Computed values

[DFT-PBEsol] trigonal Eu₂H₃Br(112̄0) slab (P3̄m1, trigonal), 7.9-Å-thick slab: E_vac − E_CBM = 1.87 eV
[rev-vdW-DF2] monoclinic ZrVS₂Se₂ (P2/m, monoclinic), 2D form, 1-layer-thick film: theoretical band gap E_g = 0.00 eV
[DFT-HSE06] trigonal Cd₂Zn₆S₅Se₃ (P3m1, trigonal), neutral sulfur-on-selenium antisite (next to 4 Cd), 48-atom host supercell, chemical potentials taken from the elemental phases (remark: doubtful: it includes the strain energy of another functional's geometry): defect formation energy = -0.21 eV
[DFT-PBEsol] rhombohedral Ga₃Al₂PSb₄ (R3m, rhombohedral): E_f = -0.13 eV per atom
[DFT-HSE06] cubic LiNbCoAl (F4̄3m, cubic): unit-cell edge length a = 5.885 Å, ρ = 6.052 g/cc, mean nearest-neighbour (NN) spacing = 2.548 Å, average distance from Nb to its 8 nearest neighbors = 2.548 Å
[HISS] TlSe-type In₀.₅Ga₀.₅Te: theoretical minimum direct band gap = 0.313 eV
[DFT-r2SCAN] rhombohedral LaRu₂NiGa₄(101̄0) slab (R3̄m, rhombohedral), 6.0-Å-thick slab: mean nearest-neighbour (NN) spacing = 2.502 Å, extent of the slab's atomic coordinates along the surface normal = 5.019 Å, minimum nearest-neighbour distance = 2.361 Å
[HSE12s] hexagonal ZrCu₂Sn (P6₃/mmc, hexagonal): theoretical band gap E_g = 0.00 eV
[BEEF-vdW] rhombohedral Hg₂NiTeO₆ (R3̄, rhombohedral), neutral vacant mercury site, 40-atom host supercell, chemical potentials taken from the elemental phases (remark: not the ground state; doubtful: it includes the strain energy of another functional's geometry): defect formation energy = 1.77 eV
[vdW-DF3-opt2] tetragonal La₃Zn₂(001) slab (I4/mmm, tetragonal), 9.5-Å-thick slab: E_vac − E_F = 3.07 eV
[r²SCAN+rVV10+SOC] α′-Ag₃In, arsenic-for-indium substitution, substituted fraction x = 1/8: electronic density of states near the Fermi level (within about 0.4 eV) = 0.324 states/eV per atom
[DFT-PBEsol] ScRhAu2 (I4/mmm), Hf substituting for Sc, 1 in 9: electronic density of states near the Fermi level (within about 0.4 eV) = 0.418 states/eV per atom
[rVV10] ZrSi3S8 (P-3m1) (remark: doubtful: the cell and its end members may not have kept one structure): SiS₂–ZrS₂ mixing energy (P3̄m1 endmembers as reference) = 114.9 meV per atom
[PET-OMAD-S+D3(BJ) (machine-learned potential)] In3Ga3SeTe5 (Cm): minimum optical phonon frequency ω_min at the Γ point (imaginary modes negative) = 28.01 cm^-1
[DFT-r2SCAN] monoclinic Co₃C₂Se₂O₁₀ (C2/m, monoclinic), neutral vacant cobalt site (site 2 of 2), 34-atom supercell: total magnetic moment per cell = 17 μ_B, maximum local spin moment = 2.930 μ_B
[DFT-PBEsol] tetragonal BaRh₂GeP(100) slab (I4mm, tetragonal), 8.0-Å-thick slab: E_vac − E_F = 3.90 eV
[DFT-PBEsol] orthorhombic InGa₃AlP₅(100) slab (Imm2, orthorhombic), 7.8-Å-thick slab: ionization energy = 5.31 eV
[DFT-HSE06] tetragonal Co₂AgAl₃(110) slab (P4/mmm, tetragonal), 6.0-Å-thick slab (remark: doubtful: it includes the strain energy of another functional's geometry): specific surface energy = 1.97 J/m2
[PET-OMat-S (machine-learned potential)] trigonal Ta₂VO₆ (P3̄1m, trigonal): minimum optical phonon frequency ω_min at the Γ point (imaginary modes negative) = -25.44 cm^-1
[vdW-DF3-opt1] tetragonal RbCl₂F(110) slab (P4/mmm, tetragonal), 16.8-Å-thick slab: ionization energy = 6.35 eV
[DFT-r2SCAN] Ir5Pd (P-3m1), (10-10) surface, 4.7 Å film: E_vac − E_F = 5.30 eV
[DFT-r2SCAN] monoclinic Sr₃Pt₇Au₂ (C2/m, monoclinic): electronic density of states near the Fermi level (within about 0.4 eV) = 0.490 states/eV per atom
[DFT-PBEsol] W₂Pt₄Ni₃, (100) thin film, thickness: approx. 8 Å, indexing: ordered cell, substitution: Co for outermost Ni: total magnetic moment per atom = 0.13 μB/atom
[DFT-PBEsol] monoclinic BiMnSe₃(010) slab (P2₁/m, monoclinic), 3.6-Å-thick slab: theoretical band gap E_g = 0.00 eV